TiAgCu₄ (F-43m); r²SCAN+SOC; V/N: 13.2 Å^3/atom